First-principles data

## AlNiU [P-62m]
r²SCAN results
resistivity times mean free path along worst axis: 66.3 ×10⁻¹⁶ Ω m²

## Al₆Cu₆Pu [Immm]
r²SCAN results
resistivity times mean free path along worst axis: 24.6 ×10⁻¹⁶ Ω m²

## In₂LaSb₂ [Cmcm]
r2SCAN+rVV10 results
resistivity times mean free path along worst axis: 177 ×10⁻¹⁶ Ω m²

## BiMnO4 [I41md]
r2SCAN+U results
resistivity times mean free path along worst axis: 76.8 ×10⁻¹⁶ Ω m²
spin polarisation of current: -14 %

## RuZr₃O [Cmcm]
r²SCAN results
resistivity times mean free path along worst axis: 22.5 ×10⁻¹⁶ Ω m²

## Al₂Ni₉Sb [P4/mmm]
r²SCAN results
resistivity times mean free path along worst axis: 85.5 ×10⁻¹⁶ Ω m²

## Ga₂ZnAu₆ [C2/m]
r²SCAN results
resistivity times mean free path along worst axis: 18.4 ×10⁻¹⁶ Ω m²

## TmAgPb [P-62m]
r²SCAN results
resistivity times mean free path along worst axis: 128 ×10⁻¹⁶ Ω m²

## Ba4Mg3Zn2 [C2/m]
r²SCAN results
resistivity times mean free path along worst axis: 84.5 ×10⁻¹⁶ Ω m²
spin polarisation of current: -4 %

## IrNi₂Ta [P4/mmm]
r²SCAN results
resistivity times mean free path along worst axis: 34.6 ×10⁻¹⁶ Ω m²

## Pt₂Y₆N [P2₁/c]
r²SCAN results
resistivity times mean free path along worst axis: 35.3 ×10⁻¹⁶ Ω m²

## Pd6Au5In [Cmmm]
r²SCAN results
resistivity times mean free path along worst axis: 14.8 ×10⁻¹⁶ Ω m²

## Al₄Ga₃InCa₂ [P-4m2]
r²SCAN results
resistivity times mean free path along worst axis: 85.0 ×10⁻¹⁶ Ω m²

## Ir₃Sc₂Si₄ [Cmce]
r²SCAN results
resistivity times mean free path along worst axis: 30.6 ×10⁻¹⁶ Ω m²

## Y8GaAl2 [C2/m]
r²SCAN results
resistivity times mean free path along worst axis: 46.5 ×10⁻¹⁶ Ω m²
spin polarisation of current: 11 %

## YHfCu10 [Pmmm]
r²SCAN results
resistivity times mean free path along worst axis: 13.2 ×10⁻¹⁶ Ω m²

## CaMg4Au5 [P4/mmm]
r²SCAN results
resistivity times mean free path along worst axis: 15.3 ×10⁻¹⁶ Ω m²

## Al₃Ru₄Cr [P4/mmm]
r²SCAN results
resistivity times mean free path along worst axis: 66.9 ×10⁻¹⁶ Ω m²

## Zn₈PtRh₂ [Immm]
r²SCAN results
resistivity times mean free path along worst axis: 23.7 ×10⁻¹⁶ Ω m²

## Ag₄ScCa [Cmmm]
r²SCAN results
resistivity times mean free path along worst axis: 15.4 ×10⁻¹⁶ Ω m²

## InY₂ [P-62m]
r²SCAN results
resistivity times mean free path along worst axis: 116 ×10⁻¹⁶ Ω m²
spin polarisation of current: 30 %

## Cu8Ag [I4/mmm]
r²SCAN results
resistivity times mean free path along worst axis: 8.20 ×10⁻¹⁶ Ω m²

## Mo₂W₃V [Cmmm]
r²SCAN results
resistivity times mean free path along worst axis: 9.62 ×10⁻¹⁶ Ω m²

## Zn₃PtCa₄ [Pmm2]
r²SCAN results
resistivity times mean free path along worst axis: 29.2 ×10⁻¹⁶ Ω m²

## Ir₉RhCo₂ [P4/mmm]
r²SCAN results
resistivity times mean free path along worst axis: 10.7 ×10⁻¹⁶ Ω m²

## PtY₄ [I4/m]
r²SCAN results
resistivity times mean free path along worst axis: 47.7 ×10⁻¹⁶ Ω m²

## Zn₃IrCa₂ [P6₃/mmc]
r²SCAN results
resistivity times mean free path along worst axis: 15.4 ×10⁻¹⁶ Ω m²

## Rh₂CrTi₃ [P4/mmm]
r²SCAN results
resistivity times mean free path along worst axis: 24.0 ×10⁻¹⁶ Ω m²
spin polarisation of current: -9 %

## ZrCe₂Cs₃S₆ [C2/m]
r2SCAN+rVV10 results
resistivity times mean free path along worst axis: 66.3 ×10⁻¹⁶ Ω m²

## ZnRu₄Ti₃ [P4/mmm]
r²SCAN results
resistivity times mean free path along worst axis: 12.2 ×10⁻¹⁶ Ω m²

## Pt₂ZrMgSr [I-4m2]
r²SCAN results
resistivity times mean free path along worst axis: 20.5 ×10⁻¹⁶ Ω m²

## Ir₄MnLa₂P₃ [P-4m2]
r²SCAN results
resistivity times mean free path along worst axis: 40.8 ×10⁻¹⁶ Ω m²